The (11-20) surface of Li2BaSrBi2 (space group P-3m1) (9.9 Å film) was studied in DFT (LDA) (remark: doubtful: it includes the strain energy of another functional's geometry), where its surface formation energy equals 0.7 J/m2.